Calculated properties

monoclinic HfO2 (space group No. 14), S_O–Va_O center, on the O site with 3 Hf neighbours at a mean 2.08 Å and the O site with 3 Hf neighbours at a mean 2.08 Å, net spin 1 μB at charge +1 and 0 μB at charge 0, in a metastable form at charge 0 by HISS (remark: the host also self-traps holes; such values missed their lab check) → vertical PL energy, valence band hole captured by the defect at q = 0 4.12 eV, vertical photoionization energy for hole emission from charge state +1 6.06 eV
SiH3CH3* → CH3* + SiH3* over CoSi(100) terminated by Co and Si, cyclopentadienyl precoverage 1.9 nm⁻², 1.56 nm² cell by optB88-vdW//rev-vdW-DF2 (remark: the same calculation in rev-vdW-DF2 missed its lab check on clean surfaces' barriers) → activation energy of the reverse reaction from the separately adsorbed products 1.08 eV, apparent activation energy relative to the gas-phase reactant -0.07 eV
the aqueous cleavage of the Si-H bond of SiH(OH)2-H by HF, 3 further explicit waters, etchant at 1 mol/L, an alternative to the lowest path found, associative path by DLPNO-CCSD(T)/CBS//B3LYP-D4 plus ωB97M-V/SMD solvation (remark: this method missed its lab check; a structure keeps a stray imaginary mode) → free energy of activation ΔG_act (25 °C, max. rise from reactants or any prior minimum) 80.0 kJ/mol
freestanding HfO2 membrane with (-111) faces and 6 cation layers, derived from the monoclinic P21/c polymorph, bare, doped with 2 La for Hf and 1 O vacancy per 44 Å² cell, dopants in the second cation layer by r2SCAN+rVV10 (remark: this method missed its lab check; includes a move of the O vacancy to the surface) → dopant segregation energy (mid-film reference, negative when segregation is favored) -0.342 eV per La
normal Si-Si bond near the SiO2/Si0.5Ge0.5(001) interface (relaxed Si0.5Ge0.5), 0.5 Å into the Si0.5Ge0.5 from interface 1, at a site bonded to 1 Ge + 1 O + 2 Si, Fermi level at the VBM of Si0.5Ge0.5 by r2SCAN (remark: one site in one model; not checked against measurements) → E_form in charge state q = 0, referenced to the as-built neutral configuration 0.00 eV
hydrogen diffusion in bulk face-centered cubic gold by RPBE (remark: the same calculation in r2SCAN missed its lab check) → total activation energy for diffusion 0.14 eV
the reactant complex of the gas-phase protolysis Ru(Me-amd)2(CO)2 + HN(CH3)2 → Ru(N(CH3)2)(Me-amd)(CO)2 + HMe-amd, singlet; HMe-amd: N,N'-dimethylacetamidine, Me-amd: N,N'-dimethylacetamidinate by ωB97X-D3(BJ) → entropy relative to the separated reactants at 298 K and 1 bar -202.5 J/(mol K), q_Hirshfeld (first reactant fragment) -0.12 e
stepped 4H-SiC(000-1) surface with bilayer steps, H-terminated except at the reaction site, reaction SiF4(g) → SiF3* + F* (dissociative adsorption; SiF3 goes to the Si atom and F to the C atom) at an atom of a step's edge and the lower terrace's nearest (bare Si and bare C), 2.62 nm² cell by r2SCAN+rVV10 → zero-point vibrational contribution to the activation energy out of the adsorbed precursor state -0.05 eV, ZPE correction to the transition state energy, referenced to the separated reactants -0.04 eV, zero-point energy correction to the adsorption energy before reaction 0.01 eV, ΔZPE of reaction (separated reactants → product) 0.03 eV
zincblende GaP (space group No. 216), Hf_Ga, net spin 1 μB at charge 0 and 2 μB at charge -1 by HSE06 (remark: such energies were too low in their lab check) → vertical photoluminescence energy for electron capture at charge 0 0.07 eV, vertical photoionization energy for electron emission from charge state -1 0.21 eV, vertical PL energy, valence band hole captured by the defect at q = -1 2.05 eV, vertical photoionization energy for hole emission from charge state 0 2.18 eV
O vacancy near the interface of a nitrogen-treated SiO2 layer on Si(110), 0.6 Å into the amorphous SiO2 from interface 1, at a site bonded to 2 Si, Fermi level at the VBM of Si, against O2 molecules by HISS (remark: one site in one model; not checked against measurements) → E^f (q = 0) 4.61 eV
AlH(CH3)Cl on Al/Ru-terminated RuAl(110) by RPBE//rev-vdW-DF2 (remark: the same calculation in rev-vdW-DF2 missed its lab check) → binding energy to the surface (negative if bound) -2.11 eV, formation energy referenced to solid Al and gas-phase CH4, HCl and H2 -2.10 eV
gaseous H2S2, name: disulfane by G0W0@ωB97X-D3(BJ)//ωB97X-D3(BJ) (remark: not checked against measurements) → E_B of occupied level 5 (numbered from the HOMO, degenerate levels grouped) 21.3 eV, E_B of occupied level 6 (numbered from the HOMO, degenerate levels grouped) 25.1 eV